Simulation summary

- Al2NiTa in I4/mmm: DFT (PBE) (remark: doubtful: it includes the strain energy of another functional's geometry) E_form -0.1 eV per atom
- Ti4C3N in Pm-3m: DFT (PBE) density 5.007 g cm⁻³, mean nearest-neighbor separation 2.155 angstrom, unit-cell edge length a 4.311 angstrom, average of the 6 shortest interatomic distances from the Ti site 2.155 angstrom
- NiPt3Si4 in Cmc21: DFT (PBEsol) mean atomic volume 14 Å3/atom
- AlGa4InSb6 in Cm, +3% biaxial strain in the (001) plane: DFT (r2SCAN) unit-cell edge length a 15.01 angstrom, b 4.534 angstrom, unit-cell edge length c 12.18 angstrom, density 5.117 g cm⁻³, mean nearest-neighbor separation 2.697 angstrom, shortest center-to-vertex distance in the Sb coordination polyhedron 2.669 angstrom
- 3R-NbS2: r²SCAN+rVV10 mean atomic volume 20 Å3/atom
- Cd2SeTe in R3m: DFT (r2SCAN) theoretical minimum vertical band gap 0.646 eV
- CrHfSb2 in P-3m1: AM05 (remark: not the ground state; doubtful: it includes the strain energy of another functional's geometry) E_form -0.2 eV per atom
- Sb in R-3: SCAN density of states within about 0.2 eV of the Fermi energy 0.355 states/eV per atom
- HCdOBr in P63mc: HSE06@PBE theoretical minimum vertical band gap 2.671 eV
- Pb4MgSe3Te2 in R3m: GFN1-xTB (tight binding) (remark: without LO-TO splitting) highest optical phonon frequency at Γ 200 cm^-1
- InScYN3 in I4mm: DFT (PBE) softest optical mode frequency at q = 0 (negative if unstable) 86.17 cm^-1
- Mg4Se3Te in Cm, +3% biaxial strain in the (001) plane: DFT (PBEsol) theoretical minimum vertical band gap 1.913 eV